First-principles data

Within r2SCAN, an In atom (bonded to 6 O at 2.12 to 2.32 Å) in glassy InGaZnO4 (defect-free, melt-quenched sample 8) (remark: such values missed their lab check, which had only other elements; a learned potential made the glass) is found to have a ¹¹⁵In NQCC (C_Q) of 98 MHz and an EFG tensor asymmetry of 0.66.